Simulation summary

| Crystal | Space group | System | Theory | Result | experiment |
|---|---|---|---|---|---|
| LiBaMgAlSiN4 | I-4 | - | r²SCAN | density 4.18 g/cm³; cohesive energy 4.85 eV/atom | - |
| Sc2MgMn2Ni2Cu2Sb5 | R3m | - | r²SCAN | density 6.49 g/cm³; energy above competing phases 34 meV/atom; cohesive energy 3.81 eV/atom; states at Fermi level 0.17 per eV per atom | - |
| PaB2C | Cmmm | - | r²SCAN | density 9.63 g/cm³; energy above competing phases 58 meV/atom; cohesive energy 7.16 eV/atom; states at Fermi level 0.46 per eV per atom | - |
| ScMn2B4 | Immm | - | r²SCAN | density 5.11 g/cm³; energy above competing phases 62 meV/atom; cohesive energy 5.61 eV/atom; states at Fermi level 0.28 per eV per atom | - |
| Cs2ZrSnTe4 | P2/c | - | r2SCAN+rVV10 | density 5.42 g/cm³; energy above competing phases 9 meV/atom; cohesive energy 3.64 eV/atom | - |
| L10 PtZn | - | - | GGA-PBEsol | density 15.50 g/cm³; energy above competing phases -86 meV/atom; states at Fermi level 0.22 per eV per atom | - |
| Nb8O9N7 | Pmm2 | - | r²SCAN | density 5.25 g/cm³; energy above competing phases 70 meV/atom; cohesive energy 6.63 eV/atom; states at Fermi level 0.11 per eV per atom | - |
| Rb2MoO4 | Fd-3m | - | r2SCAN+rVV10 | density 4.10 g/cm³; energy above competing phases 61 meV/atom; cohesive energy 4.96 eV/atom | Rb2MoO4 (C2/m): density = 3.85 g/cm³ |
| bcc Fr | - | NSP calculation | r2SCAN+rVV10 | density 3.28 g/cm³; states at Fermi level 1.255 per eV per atom | - |
| Ti7C6N | R-3 | - | r²SCAN | density 4.98 g/cm³; energy above competing phases 0 meV/atom; cohesive energy 7.09 eV/atom; states at Fermi level 0.16 per eV per atom | - |
| Tm2Ni2O7 | Fd-3m | - | r2SCAN+U | density 8.25 g/cm³; energy above competing phases 44 meV/atom | - |
| Ni2Se | P4/nmm | - | revTPSS | density 8.58 g/cm³; states at Fermi level 0.88 per eV per atom | - |